Simulation summary

We ran AMSET without the carriers' screening of phonons (r²SCAN's bands fitted to HSE06's, with spin-orbit coupling) on ScInTe3 in R3m (temperature: 600, bands: hse06, carriers: electrons, doping: 19) and found that its mobility of electrons at 600 K by AMSET is 31 cm²/(V s), its mobility of electrons at 600 K by AMSET along the second-best axis is 32 cm²/(V s), its share of polar phonons in the pure crystal's scattering of electrons at 600 K is 92 %, its rate at which polar phonons scatter electrons in the pure crystal at 600 K is 109.6 per ps, its mobility with 10¹⁹ electrons per cm³ at 600 K by AMSET is 27 cm²/(V s) and its conductivity with 10¹⁹ electrons per cm³ at 600 K by AMSET is 44 S/cm. We ran r²SCAN+rVV10 on the Na2ZnSiTe4(1 1 0) surface in I-42m and found that its surface energy is 0.29 J/m².